DFT results

Compound	Space group	System	Theory	Remark	Highest phonon wavenumber at q = 0 (without LO–TO splitting) [1/cm]
B2 AlPd	Pm-3m	applied [110]–[001] shear of +2.25%	r²SCAN	without LO-TO splitting	252
Zn3Pd2Sc	P4mm	-	MACE-MPA-0 (machine-learned potential)	without LO-TO splitting	209
SrPtO3	P63mc	on the lattice of SrNiO3	r²SCAN	without LO-TO splitting	692
Hf2TaSe4Te2	P3m1	-	HSE06+D3(BJ)	without LO-TO splitting	249
AgK3Cl4	Cmmm	-	optB88-vdW	without LO-TO splitting	207
Ag2SrSe2	P-3m1	-	GGA-PBEsol	without LO-TO splitting	166
NiRh2YB	P4/mmm	uniaxially strained by +1% along [100]	r²SCAN	without LO-TO splitting	530
GaBiO3	Pcca	-	r²SCAN+D4	without LO-TO splitting	745
PbS2	I4/mcm	-	GGA-PBEsol	without LO-TO splitting	485
γ-CuTi-type AgTi	-	uniaxially strained by +2.4% along [110]	HISS	without LO-TO splitting	325
SnInAu	P42/mmc	-	PET-OMAD-S (machine-learned potential)	without LO-TO splitting	142
BiIn4	P-3m1	-	r²SCAN	without LO-TO splitting	112
LiLaO2	R-3m	-	GGA-PBEsol	without LO-TO splitting	769
AuTa	Cmme	-	HSE	without LO-TO splitting	187
CaIn4Sb2	R-3m	-	r²SCAN	without LO-TO splitting	174
B2 VFe	-	biaxial ε∥ = -2%, (001) plane	r²SCAN	doubtful; without LO-TO splitting	216
Ta2V3Mo	R-3m	-	HSE	without LO-TO splitting	395
Al3NiLa	I4mm	-	optB88-vdW	without LO-TO splitting	301
LaAuSe2	C2/m	-3% biaxial strain in the (001) plane	GGA-PBEsol	without LO-TO splitting	232
ordered GaMo0.5W0.5O4F	P-4m2	uniaxially strained by +1.6% along [100]	HSE	without LO-TO splitting	1041
Cu2Na	Fd-3m	-	PET-MAD-S 1.6 (machine-learned potential)	without LO-TO splitting	236
In4BPSb4	R3m	-	SevenNet-l3i5 (machine-learned potential)	without LO-TO splitting	403
AlSiCN	P3m1	-	GGA-PBEsol	without LO-TO splitting	791
InAl4P3Bi2	R3m	-	PET-OMAD-S (machine-learned potential)	without LO-TO splitting	408